Calculated properties

Q: What does CHGNet 0.3.0 (machine-learned potential) give for half-Heusler ErPtBi ((001) plane strained biaxially by -1%)?
A: The strain energy per atom is 0.993 meV per atom and the ⟨σ∥⟩ (tension positive) is -0.639 GPa.

Q: What does LDA+SOC give for ScAgSe₂ [R3m, #160]?
A: The computed direct band gap is 1.087 eV.